Ca2BiTaO6 in P4/mmm by r2SCAN+rVV10 -> lowest optical phonon at the zone centre (negative if imaginary) -260.3 cm⁻¹
TaNbO5 in Immm, No. 71, at 3 GPa by AM05 -> computed band gap 1.7 eV